Within r²SCAN+U, Na32Mn7O32C (No. 1) (remark: the magnetic order is undecided) is found to have a net magnetization of 0.29 Bohr magnetons per atom. CuV12Ge3 (No. 47) was studied in PBEsol, where its net magnetization equals 0.00 Bohr magnetons per atom. Hf6CO (No. 163) was studied in r²SCAN, where its net magnetization equals 0.00 Bohr magnetons per atom. ordered MgTe0.75S0.25 (No. 215) was studied in r²SCAN+rVV10, where its net magnetization equals 0.00 Bohr magnetons per atom. Within r²SCAN, SnPdNd (No. 62) (remark: 4f moments left out) is found to have a net magnetization of 0.00 Bohr magnetons per atom. Within r²SCAN+rVV10, AlNb4C3 MAX phase is found to have a net magnetization of 0.00 Bohr magnetons per atom. Nb2Ba4O9 (No. 150) was studied in HSE06, where its net magnetization equals 0.00 Bohr magnetons per atom. Within r²SCAN, Zr3SiO (No. 63) is found to have a net magnetization of 0.00 Bohr magnetons per atom. Within r²SCAN, Ni2Se (Cmcm) (remark: the magnetic order is undecided) is found to have a net magnetization of 0.00 Bohr magnetons per atom. ZnNi6Nb6 (No. 166) was studied in r²SCAN, where its net magnetization equals 0.09 Bohr magnetons per atom. Within r²SCAN, fluorite-type Sn2Pt (No. 225) is found to have a net magnetization of 0.00 Bohr magnetons per atom. Ga2Fe5Si (No. 12) was studied in r²SCAN, where its net magnetization equals 1.59 Bohr magnetons per atom.